Calculated properties

According to WC, rock-salt ScS in Fm-3m (+1% biaxial strain in the (001) plane) (remark: without LO-TO splitting) has a highest-frequency Γ mode without LO–TO splitting of 328 cm-1. At the rigid-ion Morse (force field) level, Ba1 Ge1 O3 in P63mc, hexagonal (remark: doubtful; without LO-TO splitting) shows a highest-frequency Γ mode without LO–TO splitting of 899 cm-1. At the PET-OMat-S (machine-learned potential) level, BiFeTe3 (bismuth iron telluride) in Pm-3m, cubic (remark: without LO-TO splitting) shows a highest-frequency Γ mode without LO–TO splitting of 218 cm-1. At the PET-OMat-S (machine-learned potential) level, CaHfCu10 in P6/mmm (remark: without LO-TO splitting) shows a highest-frequency Γ mode without LO–TO splitting of 314 cm-1. When unstrained KTaO3 (cubic perovskite, Pm-3m) is measured, the highest zone-centre phonon is 838 cm⁻¹ (295 K, infrared reflectance). According to PET-OMat-S (machine-learned potential), KTaO3 in Pm-3m (-3% biaxial strain in the (001) plane) (remark: without LO-TO splitting) has a highest-frequency Γ mode without LO–TO splitting of 623 cm-1. At the GGA-PBE level, B2 CuZn (remark: without LO-TO splitting) shows a highest-frequency Γ mode without LO–TO splitting of 196 cm-1. At the PET-OMat-S (machine-learned potential) level, Ge1 Pt2 Si1 in Pmn21, orthorhombic (remark: without LO-TO splitting) shows a highest-frequency Γ mode without LO–TO splitting of 385 cm-1. According to GGA-PBEsol, a free-standing 2D crystal of PbO (lead oxide) (uniaxial Δa/a_0 = +2% at fixed transverse dimensions, with a the shortest lattice vector) (remark: without LO-TO splitting) has a highest-frequency Γ mode without LO–TO splitting of 516 cm-1.